Calculations on Mg2Cu3In (Cmmm, orthorhombic) with r2SCAN meta-GGA yield a softest optical mode frequency at q = 0 (negative if unstable) of 57.05 cm-1.

Calculations on Ti3Mo2Si2C7 (R3m, rhombohedral) (under biaxial strain of -2.25% in the (0001) plane, other dimensions fixed) with SevenNet-0 (machine-learned potential) yield a softest optical mode frequency at q = 0 (negative if unstable) of -37.67 cm-1.

Calculations on ZnCdSn2P3As (P1, triclinic) ((001) biaxial strain, ε = +2%) with HSE06 hybrid DFT yield a softest optical mode frequency at q = 0 (negative if unstable) of 68.75 cm-1.

With r2SCAN meta-GGA, we obtain for ordered AlP0.5Sb0.5 (Pmc21, orthorhombic) (external pressure of 4 GPa) a softest optical mode frequency at q = 0 (negative if unstable) of 53.13 cm-1, a lattice thermal conductivity at 300 K, averaged over x, y and z of 33.18 W m-1 K-1 and an average lattice thermal conductivity of the isotopically pure crystal at 300 K of 33.69 W m-1 K-1.

Calculations on YZnGa (P63mc, hexagonal) (external pressure of 12 GPa) with GGA-PBEsol yield a softest optical mode frequency at q = 0 (negative if unstable) of 135.5 cm-1.

Calculations on PbSiP2 (I-42d) with PET-OMAD-S (machine-learned potential) yield a softest optical mode frequency at q = 0 (negative if unstable) of 38.06 cm-1.

With rVV10, we obtain for InSbSSe2 (P3m1) (+1.5% shear strain between [11-20] and [1-100]) a softest optical mode frequency at q = 0 (negative if unstable) of 32.81 cm-1.

Calculations on Mg3Cu2In (P4/mmm, tetragonal) ((001) biaxial strain, ε = +0.75%) with HSE06 hybrid DFT (remark: doubtful: this method may have relaxed the cell to another structure than the given one) yield a softest optical mode frequency at q = 0 (negative if unstable) of 65.94 cm-1.

Calculations on Sc2HfN3 (Immm, orthorhombic) with GGA-PBEsol yield a softest optical mode frequency at q = 0 (negative if unstable) of 187.1 cm-1, a λ of 0.308 and a mean free path l_e of conduction electrons at 300 K of 14.79 nm.

Calculations on palladosilicide (palladium silicide) with SevenNet-0 (machine-learned potential) yield a softest optical mode frequency at q = 0 (negative if unstable) of 44.48 cm-1.

With r2SCAN meta-GGA, we obtain for copper(I) tetrachloroaluminate (I-4, tetragonal) a softest optical mode frequency at q = 0 (negative if unstable) of 59.39 cm-1.

With HISS, we obtain for delafossite copper indium oxide (uniaxial strain ε = +0.75% along [11-20]) a softest optical mode frequency at q = 0 (negative if unstable) of 128.5 cm-1.

With SevenNet-l3i5 (machine-learned potential), we obtain for Ba2AgSbO6 (I4/m) a softest optical mode frequency at q = 0 (negative if unstable) of 87.88 cm-1.

Calculations on Sc3W2Se (Immm, orthorhombic) with HSE06 hybrid DFT yield a softest optical mode frequency at q = 0 (negative if unstable) of -108.9 cm-1.

Calculations on RbIn4I5 (I4/m) (+2.25% biaxial strain in the (001) plane) with HSE06 hybrid DFT yield a softest optical mode frequency at q = 0 (negative if unstable) of 18.87 cm-1.

Calculations on Hg2Zn3Se4Te (R3m, rhombohedral) with r2SCAN meta-GGA yield a softest optical mode frequency at q = 0 (negative if unstable) of 16.89 cm-1.

With GGA-PBEsol, we obtain for YInTe2 (Amm2, orthorhombic) a softest optical mode frequency at q = 0 (negative if unstable) of 41.64 cm-1.

With r2SCAN meta-GGA, we obtain for ordered Sn0.5Si0.125Ge0.375 (Pmm2, orthorhombic) ([001], [100] shear strain component = +2.25%) a softest optical mode frequency at q = 0 (negative if unstable) of 34.89 cm-1.

Calculations on FrScS2 (P63/mmc, hexagonal) with HSE06 hybrid DFT yield a softest optical mode frequency at q = 0 (negative if unstable) of 36.09 cm-1.

Calculations on Hf2In2N (R-3m, rhombohedral) (keeping the Ti2In2N lattice) with PET-MAD-S 1.6 (machine-learned potential) yield a softest optical mode frequency at q = 0 (negative if unstable) of 63.35 cm-1.

Calculations on Pd7Ni (Fm-3m) with MACE-MPA-0 (machine-learned potential) yield a softest optical mode frequency at q = 0 (negative if unstable) of 70.64 cm-1.

With GGA-PBEsol, we obtain for SrCo2Pb2 (I4/mmm, tetragonal) a softest optical mode frequency at q = 0 (negative if unstable) of 50.36 cm-1.

With GGA-PBEsol, we obtain for vacancy-ordered double perovskite cesium tellurium iodide a softest optical mode frequency at q = 0 (negative if unstable) of 12.63 cm-1.

With r2SCAN meta-GGA, we obtain for Au2CdSnS4 (I-42m, tetragonal) a softest optical mode frequency at q = 0 (negative if unstable) of -41.73 cm-1.

With SevenNet-l3i5 (machine-learned potential), we obtain for TiIrCoAl (F-43m) (at 8 GPa) a softest optical mode frequency at q = 0 (negative if unstable) of 127.2 cm-1.

With r2SCAN+rVV10, we obtain for SnIn4S7 (P-3m1, trigonal) a softest optical mode frequency at q = 0 (negative if unstable) of -85.84 cm-1.

Calculations on hexagonal mercury(II) oxide (under biaxial strain of +4.5% in the (11-20) plane, other dimensions fixed) with HSE06+D3(BJ) yield a softest optical mode frequency at q = 0 (negative if unstable) of 29.81 cm-1.

Calculations on ZnIr2Se4 (Fd-3m) with PET-OMAD-S (machine-learned potential) yield a softest optical mode frequency at q = 0 (negative if unstable) of 82.58 cm-1, a lattice thermal conductivity at 300 K, averaged over x, y and z of 17.70 W m-1 K-1 and an average lattice thermal conductivity of the isotopically pure crystal at 300 K of 18.02 W m-1 K-1.

Calculations on monteponite (cadmium oxide) (under biaxial strain of +2.4% in the (001) plane, other dimensions fixed) with HSE06 hybrid DFT yield a softest optical mode frequency at q = 0 (negative if unstable) of 183.2 cm-1.

Calculations on Hf3TaCN3 (Pmmm, orthorhombic) with HSE06 hybrid DFT yield a softest optical mode frequency at q = 0 (negative if unstable) of 84.22 cm-1.

With r2SCAN meta-GGA, we obtain for Rh2O3(II)-type gallium(III) oxide (uniaxial strain ε = -1% along [001]) a softest optical mode frequency at q = 0 (negative if unstable) of 139.0 cm-1.

Calculations on BaLaZn2Ge2 (P-3m1, trigonal) with HSE03 yield a softest optical mode frequency at q = 0 (negative if unstable) of 69.23 cm-1.